Simulation summary

[r2SCAN+rVV10] α-quartz SiO2(10-10) with 7.6 vicinal silanols per nm², band of the rock of CH3 bonded to Si (the highest in wavenumber of 3 such; 3 modes per cell) at the reacting site after the step O-H* + SiMe3(NMe2) → O-SiMe3* + HNMe2, 1.3 nm² cell (remark: not checked against measurements; the product may have lower forms): infrared intensity (per cell, field normal to the surface) = 79 km/mol